Within HSE06 ΔSCF on r2SCAN+rVV10 geometries, a surface F atom (bonded to Hf; 0.5 Å below the adsorbate-free surface's top heavy atom) beside intact adsorbed HF on fluorinated m-HfO2(-111) at a coverage of 18.3 F atoms nm⁻² (adsorbed at a surface density of 0.76 × 10¹⁴ per cm²) (remark: its lab check passed, but had no case like this; the surface is metastable, as it has a lower form; a bond of the surface opens) is found to have a core-level F 1s binding energy (from the vacuum level of the adsorbate-free surface, calibrated to one measured line) of 691.18 eV.